Simulation summary

When Sc2Pt2Ni2ZnIn (P-4m2) is calculated with optPBE-vdW (remark: doubtful: the cell and its end members may not have kept one structure), the alloy formation enthalpy from the I-4m2 parent compounds ScPtNiZn and ScPtNiIn is 16.78 meV/atom.